First-principles data

Sc4ZnAl3 (R-3m)
functional: r2SCAN
ħω_p,a: 3.5 eV
ħω_p,c: 3.4 eV

SrAg2GeSe2S2 (C2, #5), electrons as charge carriers
functional: r²SCAN with spin–orbit coupling
remark: The undoped crystal's own electrons and holes change the coefficient by 10 μV/K or more up to 10¹⁸ per cm³ at 900 K, and the second set's often at heavier doping and lower temperature too. Those values hang on the gap, and on giving electrons and holes the same relaxation time. r2SCAN usually makes a gap too narrow. HSE06 gives these bands a gap of 1.09 eV
Seebeck coefficient S at T = 600 K and doping concentration 1e+18 cm⁻³: -480 μV/K
Seebeck coefficient S at T = 600 K and doping concentration 1e+19 cm⁻³: -294 μV/K
Seebeck coefficient S at T = 600 K and doping concentration 1e+20 cm⁻³: -138 μV/K
Seebeck coefficient S at T = 600 K and doping concentration 1e+21 cm⁻³: -66 μV/K

Sr4Cu2O7 (P2_1/c, #14)
functional: r2SCAN
Sr-projected mean phonon frequency: 145 cm-1
Cu-projected mean phonon frequency: 271 cm-1
O-projected mean phonon frequency: 371 cm-1

CuAl (Cmcm, #63)
functional: r2SCAN
free-carrier plasma frequency: 8.2 eV
root-mean-square Fermi velocity: 1.20 ×10⁶ m/s
ω_log: 17 meV
ħω̄_2: 24 meV
λ⟨ω²⟩: 170 meV²
median phonon energy weighted by α²F(ω)/ω: 16 meV